Simulation summary

[HSE06] cubic AlAu₂Mg [Fm3̄m]: volume = 16.8 Å³ per atom
[HSE06] Yb6O6SeS2 [P-31m] (remark: 4f levels left out): theoretical minimum direct energy gap = 3.795 eV
[PBEsol] tetragonal NbTlK₂O₄ [I4̄2m]: formation enthalpy = -1.99 eV/atom
[HSE06+D3] monoclinic PtSn₂TiSe₈ [P2/m]: theoretical bandgap energy = 0.65 eV
[r2SCAN] tetragonal RhRuZr₆ [I4/mmm]: bulk modulus = 122 GPa
[r2SCAN] tetragonal CoLaGe [I4₁md]: theoretical bandgap energy = 0.00 eV
[vdW-DF2] monoclinic Cu₅Pt [P2/m]: lowest zone-center optical phonon frequency (negative if imaginary) = 61.26 cm-1
[HSE06] B-Ta₂O₅, +2.25% [100] uniaxial strain, lateral dimensions fixed: theoretical bandgap energy = 4.46 eV; vs expt.: unstrained Ta2O5 (phase not stated): band gap 4.0 eV